Simulation summary

Crystal	Symmetry	System	Theory	Remark	Result
Sr-celsian (SrAl2Si2O8)	C2/c	temp. 300 K	r2SCAN	-	lattice thermal conductivity within one 100 nm grain (a) 1.7 W/(m K); lattice thermal conductivity within one 100 nm grain (b) 1.4 W/(m K); lattice thermal conductivity within one 100 nm grain (c) 1.5 W/(m K)
B2 IrGa	-	hole carriers	r2SCAN+SOC	The undoped crystal's own electrons and holes change the coefficient by 10 μV/K or more up to 10²¹ per cm³ at 300 K, up to 10²¹ at 600 K and up to 10²¹ at 900 K, and the second set's often at heavier doping and lower temperature too. Those values, of which some even have their sign reversed, hang on the overlap, and on giving electrons and holes the same relaxation time	highest power factor over relaxation time (300 K) 0.0055 ×10¹⁰ W/(m K² s)
CuGaSnSe4	I-4	at 300 K	r2SCAN+rVV10	-	frequency below which heat is carried in 100 nm grains (50%) 43 cm-1; frequency below which heat is carried in 100 nm grains (90%) 73 cm-1
CuMg2InS4	I-42m	temp. 600 K	r2SCAN	-	lattice thermal conductivity within one 100 nm grain (a) 2.6 W/(m K); lattice thermal conductivity within one 100 nm grain (b) 2.6 W/(m K); lattice thermal conductivity within one 100 nm grain (c) 1.7 W/(m K)